We ran DFT (r2SCAN) on Au2InGaTe4 in I222 and found that its net magnetic moment μ is 0.00 μB per atom.

We ran hybrid DFT (HSE06) on AgThNSe in #129 and found that its net magnetic moment μ is 0.00 μB per atom.

We ran r2SCAN+rVV10 on Ta$_2$Ru$_4$ZnSi in #123 and found that its net magnetic moment μ is 0.00 μB per atom.

We ran DFT (r2SCAN) on Rh$_2$Sb in #62 and found that its net magnetic moment μ is 0.00 μB per atom.

When YbNi3 (R-3m) is measured, the saturation moment per atom is 0.5 μB (probably not fully saturated). When YbNi3 in R-3m is calculated with DFT (r2SCAN) (remark: the magnetic order is undecided), the net magnetic moment μ is 0.33 μB per atom.

We ran DFT (r2SCAN) on TmGeO in P63mc (remark: 4f moments left out) and found that its net magnetic moment μ is 0.00 μB per atom.

We ran r2SCAN+rVV10 on barium bromate in #205 and found that its net magnetic moment μ is 0.00 μB per atom.

When W2RuB12 in Immm is calculated with SCAN, the net magnetic moment μ is 0.00 μB per atom.

When Th$_5$Pb$_3$B in #193 is calculated with DFT (r2SCAN), the net magnetic moment μ is 0.00 μB per atom.

When Ba$_3$GeO$_4$ in #31 is calculated with hybrid DFT (HSE06), the net magnetic moment μ is 0.00 μB per atom.

We ran DFT (r2SCAN) on Rb2Si2O5 in P-43m and found that its net magnetic moment μ is 0.00 μB per atom.

When Fe$_2$NiPd in #123 is calculated with DFT (r2SCAN), the net magnetic moment μ is 1.75 μB per atom.